Computed values

Compound  System  Theory  Remark  Result
V_O defect in amorphous InGaZnO4  168-atom supercell, sample 6  HISS + transition-state theory with r2SCAN prefactors  a learned potential made the glass; not checked against measurements  log10 of the defect diffusion coefficient in cm²/s for charge state +2 at 100 °C -21.1; log10 of the defect diffusion coefficient in cm²/s for charge state +2 at 200 °C -17.1; log10 of the defect diffusion coefficient in cm²/s for charge state +2 at 300 °C -14.5
interstitial H in amorphous Sn-Zn-O with an Sn/Zn atomic ratio of 1/1  155-atom supercell, sample 5  HSE06 (relaxed in HSE06) + transition-state theory with r2SCAN prefactors  a learned potential made the glass; the activation energy is too high, to judge by measurements on In-Ga-Zn oxides  log10 of the defect diffusion coefficient in cm²/s for charge state +1 at 100 °C -17.7; log10 of the defect diffusion coefficient in cm²/s for charge state +1 at 200 °C -14.4; log10 of the defect diffusion coefficient in cm²/s for charge state +1 at 300 °C -12.2; log10 of the defect diffusion coefficient in cm²/s for charge state +1 at 400 °C -10.6
interstitial H in amorphous In-Ge-O with an In/Ge atomic ratio of 5/1  sample average  HISS + transition-state theory with r2SCAN prefactors  a learned potential made the glass; the activation energy is too high, to judge by measurements on In-Ga-Zn oxides  log10 defect diffusivity (cm²/s), 100 °C, E_F at conduction band minimum, trapping at q = -1 -17.6; log10 defect diffusivity (cm²/s), 200 °C, E_F at conduction band minimum, trapping at q = -1 -14.2; log10 defect diffusivity (cm²/s), 300 °C, E_F at conduction band minimum, trapping at q = -1 -12.0; log10 defect diffusivity (cm²/s), 400 °C, E_F at conduction band minimum, trapping at q = -1 -10.5
interstitial H in amorphous In-Zn-O with an In/Zn atomic ratio of 1/2  sample average  r2SCAN + transition-state theory  a learned potential made the glass; the activation energy is too high, to judge by measurements  log10 defect diffusivity (cm²/s), 100 °C, E_F at conduction band minimum, trapping at q = -1 -16.8; log10 defect diffusivity (cm²/s), 200 °C, E_F at conduction band minimum, trapping at q = -1 -13.5; log10 defect diffusivity (cm²/s), 300 °C, E_F at conduction band minimum, trapping at q = -1 -11.4; log10 defect diffusivity (cm²/s), 400 °C, E_F at conduction band minimum, trapping at q = -1 -9.9